U3Co2Ge7 [Cmmm]
functional: r²SCAN
calculated density: 10.21 g/cm³
signed distance to the hull of all other phases (positive above): -21 meV atom⁻¹
E_coh per atom: 4.81 eV/atom
Fermi-level density of states: 0.40 per eV per atom